| formula | symmetry | functional | computed energy gap [eV] |
|---|---|---|---|
| RhAlCu2 | Pmm2 | LAK | 0.00 |